Simulation summary

| Compound | System | Method | Remark | Harmonic ν<sub>max</sub> of H [cm⁻¹] | Bader charge of H [e] |
|---|---|---|---|---|---|
| interstitial H in amorphous In-Si-Zn-O with an In:Si:Zn atomic ratio of 3:1:2 | charge -1, H coordinated by Zn at 1.68 Å and In at 1.84 Å, nearest-neighbour O of H at 2.73 Å | DFT (r2SCAN) | a learned potential made the glass; this method's wavenumbers just missed their lab check | 1708 | -0.43 |
| O vacancy with one H inside, in amorphous InSnO (cation ratio In:Sn = 5:1) | total charge -1, r(H–In)₁ = 1.79 Å, r(H–In)₂ = 1.97 Å, r(H···O) = 2.34 Å to the nearest O | DFT (r2SCAN) | a learned potential made the glass; this method's wavenumbers just missed their lab check | 1705 | -0.43 |
| interstitial H in amorphous In-Sb oxide (In:Sb = 5:1) | charge -1, with H bonded to In at 1.89 Å, In at 2.16 Å, In at 2.21 Å, and 2.38 Å from the nearest O | DFT (r2SCAN) | a learned potential made the glass; this method's wavenumbers just missed their lab check | 1297 | -0.48 |
| interstitial H in amorphous In-Al-Zn oxide (In:Al:Zn = 3:1:2) | charge -1, with H bonded to In at 1.81 Å, In at 2.20 Å, and 2.45 Å from the nearest O | DFT (r2SCAN) | a learned potential made the glass; this method's wavenumbers just missed their lab check | 1453 | -0.41 |
| H at an interstitial site in amorphous Ga-Sn oxide (Ga:Sn = 1:1 at. ratio) | total charge -1, r(H–Ga)₁ = 1.59 Å, r(H–Ga)₂ = 1.65 Å, r(H···O) = 2.22 Å to the nearest O | DFT (r2SCAN) | a learned potential made the glass; this method's wavenumbers just missed their lab check | 2133 | -0.44 |
| an O vacancy holding one H in amorphous In-Al oxide (In:Al = 2:1) | charge -1, with H bonded to In at 1.84 Å, In at 2.07 Å, and 2.64 Å from the nearest O | DFT (r2SCAN) | a learned potential made the glass; this method's wavenumbers just missed their lab check | 1414 | -0.47 |
| H at an interstitial site in amorphous In-Hf oxide (In:Hf = 5:1 at. ratio) | total charge -1, r(H–In)₁ = 1.72 Å, r(H–In)₂ = 2.04 Å, r(H···O) = 2.47 Å to the nearest O | DFT (r2SCAN) | a learned potential made the glass; this method's wavenumbers just missed their lab check | 1773 | -0.35 |
| O vacancy with one H inside, in amorphous SnZnO (cation ratio Sn:Zn = 1:2) | charge +1, H coordinated by Zn at 1.69 Å and Sn at 1.86 Å, nearest-neighbour O of H at 2.64 Å | DFT (r2SCAN) | a learned potential made the glass; this method's wavenumbers just missed their lab check | 1660 | -0.44 |
| interstitial H in amorphous In2O3 (in cells of 150 atoms) | In–H configuration (1.81 Å), 2.56 Å between H and the closest O, charge state q = -1 | DFT (r2SCAN) | a learned potential made the glass; this method's wavenumbers just missed their lab check | 1472 | -0.43 |